[a collision-limit estimate on r²SCAN-D4//PBE0-D3(BJ) with Lindemann falloff] gas-phase reaction Al(CH3)BrCl → Al(CH3)Br + Cl (remark: not checked against measurements): lg(k_upper / s⁻¹) at 300 °C, 100 Pa of N2 = -27.6
[a collision-limit estimate on ωB97M-V//PBE0-D3(BJ) with Lindemann falloff] gas-phase reaction AlH2I → AlHI + H (remark: not checked against measurements): lg(k_upper / s⁻¹) at 300 °C, 100 Pa of N2 = -19.4
[a collision-limit estimate on ωB97M-V//PBE0-D3(BJ) with Lindemann falloff] the gas-phase reaction CH3C(CH2)NC(CH3)NC(CH3)CH3 → CH3C(CH2)NCCH3 + CH3C(CH3)N (remark: not checked against measurements): lg(k_upper / s⁻¹) at 300 °C, 100 Pa of N2 = -10.3
[a collision-limit estimate on r²SCAN-D4//PBE0-D3(BJ) with Lindemann falloff] the gas-phase reaction AlH(CH3)2 → Al(CH3)2 + H (remark: not checked against measurements): lg(k_upper / s⁻¹) at 300 °C, 100 Pa of N2 = -14.6
[a collision-limit estimate on r²SCAN-D4//PBE0-D3(BJ) with Lindemann falloff] gas-phase reaction CoCp2 → CoCp + Cp (remark: not checked against measurements; a ground state's spin is unsure): lg(k_upper / s⁻¹) at 300 °C, 100 Pa of N2 = -15.3
[a collision-limit estimate on r²SCAN-D4//PBE0-D3(BJ) with Lindemann falloff] gas-phase reaction Hf(N(CH3)2)4 → Hf(N(CH3)2)3(CH3N) + CH3 (remark: not checked against measurements): lg(k_upper / s⁻¹) at 300 °C, 100 Pa of N2 = -8.0
[transition-state theory on CCSD(T)//PBE0-D3(BJ) with Lindemann falloff] gas-phase reaction AlH2(MeCp) → AlH + MeCpH, MeCpH: 1-methylcyclopentadiene (remark: the same calculation in ωB97M-V missed its lab check on main-group rates; a bond opens before this saddle, over an unknown barrier): lg(k_upper / s⁻¹) at 300 °C, 100 Pa of N2 = -6.6
[a collision-limit estimate on ωB97M-V//PBE0-D3(BJ) with Lindemann falloff] gas-phase reaction Al(CH2CHCH2)(C2H5)2 → Al(CH2CHCH2)(C2H5) + C2H5 (remark: not checked against measurements): lg(k_upper / s⁻¹) at 300 °C, 100 Pa of N2 = -9.3
[a collision-limit estimate on ωB97M(2)//PBE0-D3(BJ) with Lindemann falloff] gas-phase reaction CH3NC(CH3)NCH2 → CH3C(N)NCH2 + CH3 (remark: not checked against measurements): lg(k_upper / s⁻¹) at 300 °C, 100 Pa of N2 = -10.6
[a collision-limit estimate on CCSD(T)//PBE0-D3(BJ) with Lindemann falloff] gas-phase reaction SiCl2(CH3)2 → SiCl2CH3 + CH3 (remark: not checked against measurements): lg(k_upper / s⁻¹) at 300 °C, 100 Pa of N2 = -16.6
[a collision-limit estimate on ωB97M-V//PBE0-D3(BJ) with Lindemann falloff] gas-phase reaction Co(CH2CHCH2)(CO)3 → Co(CO)3 + CH2CHCH2 (remark: not checked against measurements; unsure, as CCSD(T) disagrees): lg(k_upper / s⁻¹) at 300 °C, 100 Pa of N2 = 1.0
[a collision-limit estimate on ωB97M-V//PBE0-D3(BJ) with Lindemann falloff] the gas-phase reaction Ir(EtCp)(cod) → Ir(cod) + EtCp, cod: 1,5-cyclooctadiene (remark: not checked against measurements): lg(k_upper / s⁻¹) at 300 °C, 100 Pa of N2 = -22.4
[a collision-limit estimate on ωB97M-V//PBE0-D3(BJ) with Lindemann falloff] gas-phase reaction WO3 → WO2 + O (remark: not checked against measurements; spin-contaminated; the products need a change of spin): lg(k_upper / s⁻¹) at 300 °C, 100 Pa of N2 = -38.5
[a collision-limit estimate on PBE0-D3(BJ) with Lindemann falloff] the gas-phase reaction Ir(CH2CHCH2)(CO)3 → Ir(CH2CHCH2)(CO)2 + CO (remark: not checked against measurements): lg(k_upper / s⁻¹) at 300 °C, 100 Pa of N2 = 6.3
[a collision-limit estimate on r²SCAN-D4//PBE0-D3(BJ) with Lindemann falloff] gas-phase reaction Zr(N(CH3)2)3Cp → Zr(N(CH3)2)3 + Cp (remark: not checked against measurements): lg(k_upper / s⁻¹) at 300 °C, 100 Pa of N2 = -14.2
[a collision-limit estimate on PBE0-D3(BJ) with Lindemann falloff] the gas-phase reaction Ru(CH3)Cp(CO)2 → Ru(CH3)Cp(CO) + CO (remark: not checked against measurements): lg(k_upper / s⁻¹) at 300 °C, 100 Pa of N2 = -1.6
[a collision-limit estimate on ωB97M(2)//PBE0-D3(BJ) with Lindemann falloff] the gas-phase reaction NiCp(NO) → Ni(NO) + Cp (remark: not checked against measurements; far from the other functionals): lg(k_upper / s⁻¹) at 300 °C, 100 Pa of N2 = -23.7
[a collision-limit estimate on ωB97M-V//PBE0-D3(BJ) with Lindemann falloff] the gas-phase reaction Ir(EtCp)(chd) → Ir(EtCp) + chd, chd: 1,3-cyclohexadiene (remark: not checked against measurements; the products need a change of spin): lg(k_upper / s⁻¹) at 300 °C, 100 Pa of N2 = -19.7
[a collision-limit estimate on CCSD(T)//PBE0-D3(BJ) with Lindemann falloff] gas-phase reaction Al(N(CH3)2)2Br → Al(N(CH3)2)2 + Br (remark: not checked against measurements): lg(k_upper / s⁻¹) at 300 °C, 100 Pa of N2 = -23.2
[a collision-limit estimate on PBE0-D3(BJ) with Lindemann falloff] gas-phase reaction CH3CH(CH3)NCHCHNH → CH3CHCH3 + NHCHCHN (remark: not checked against measurements): lg(k_upper / s⁻¹) at 300 °C, 100 Pa of N2 = -7.7
[a collision-limit estimate on r²SCAN-D4//PBE0-D3(BJ) with Lindemann falloff] gas-phase reaction Zr(N(CH3)2)3Cp → Zr(N(CH3)2)2(CH3N)Cp + CH3 (remark: not checked against measurements): lg(k_upper / s⁻¹) at 300 °C, 100 Pa of N2 = -7.3
[a collision-limit estimate on ωB97M-V//PBE0-D3(BJ) with Lindemann falloff] gas-phase reaction cyclo[C(CH2CH3)(SiCl3)CHCHCHCH] → EtCp + SiCl3 (remark: not checked against measurements): lg(k_upper / s⁻¹) at 300 °C, 100 Pa of N2 = -7.3
[a collision-limit estimate on PBE0-D3(BJ) with Lindemann falloff] gas-phase reaction WH2Cp2 → WCp2 + H2 (remark: not checked against measurements; the products need a change of spin): lg(k_upper / s⁻¹) at 300 °C, 100 Pa of N2 = 2.5
[a collision-limit estimate on PBE0-D3(BJ) with Lindemann falloff] gas-phase reaction SiF3N(CH3)2 → SiF3N(CH2)(CH3) + H (remark: not checked against measurements): lg(k_upper / s⁻¹) at 300 °C, 100 Pa of N2 = -16.9
[a collision-limit estimate on ωB97M(2)//PBE0-D3(BJ) with Lindemann falloff] gas-phase reaction Al(CH3CH(CH3)O)(N(CH3)2)2 → Al(N(CH3)2)2(CH3CHO) + CH3 (remark: not checked against measurements): lg(k_upper / s⁻¹) at 300 °C, 100 Pa of N2 = -13.5
[transition-state theory on ωB97M(2)//PBE0-D3(BJ) with Lindemann falloff] gas-phase reaction SiH3N(C(CH3)(NCH(CH3)2))(CH(CH3)2) → HiPr-amd + SiH2, HiPr-amd: N,N'-diisopropylacetamidine (remark: the same calculation in ωB97M-V missed its lab check on main-group rates; the saddle lies below the separated products): lg(k_upper / s⁻¹) at 300 °C, 100 Pa of N2 = -5.5
[a collision-limit estimate on ωB97M(2)//PBE0-D3(BJ) with Lindemann falloff] gas-phase reaction CH2CHNCH2 → CH2CH + CH2N (remark: not checked against measurements): lg(k_upper / s⁻¹) at 300 °C, 100 Pa of N2 = -15.1
[a collision-limit estimate on ωB97M(2)//PBE0-D3(BJ) with Lindemann falloff] the gas-phase reaction cyclo[C(CH2)CHCHCHCH] → cyclo[C(CH2)CHCCHCH] + H (remark: not checked against measurements): lg(k_upper / s⁻¹) at 300 °C, 100 Pa of N2 = -27.4
[a collision-limit estimate on r²SCAN-D4//PBE0-D3(BJ) with Lindemann falloff] gas-phase reaction SiBr2(CH3)2 → SiBr(CH3)2 + Br (remark: not checked against measurements): lg(k_upper / s⁻¹) at 300 °C, 100 Pa of N2 = -18.4